Calculated properties

Crystal & Symmetry & Theory & Result \\
\hline
Co$_{6}$Ge$_{2}$C & P4/mmm, #123 & r2SCAN+SOC & spin magnetisation 0.54 T \\
WF$_{6}$ (tungsten hexafluoride) & Pnma, #62 & r2SCAN+rVV10 & shortest W–F bond length 1.84 Å \\
CuAmOSe & P4/nmm, #129 & r2SCAN meta-GGA & magnetization M 1.5 μB/atom \\
Ca$_{2}$AgZn$_{3}$Ge$_{4}$ & P-4m2, #115 & r2SCAN meta-GGA & L* (CIELAB colour) 75; CIELAB a* 5; yellowness (b*) -2; C* value in CIELAB color space 6 \\
Zr$_{4}$C$_{2}$PS & P-6m2, #187 & r2SCAN meta-GGA & bulk modulus K 176 GPa \\
CaYbGe$_{2}$N$_{4}$ & I-4, #82 & r2SCAN shifted to the HSE06 gap & ordinary index n$_{o}$ at 589 nm (E ⊥ c) 2.51; refractive index for 589 nm light polarised parallel to the c-axis 2.42 \\
RbMnGaF$_{6}$ & P312, #149 & r2SCAN+U & average QTAIM charge of Rb 0.94 e; average QTAIM charge of Mn 1.65 e; average QTAIM charge of Ga 2.19 e; average QTAIM charge of F -0.80 e \\
RbNaNpCl$_{6}$ & P-31c, #163 & r2SCAN+U & valence band edge splitting ΔE$_{v}$ between spin channels 0.64 eV; energy separation between the spin-up and spin-down conduction band minima 0.66 eV \\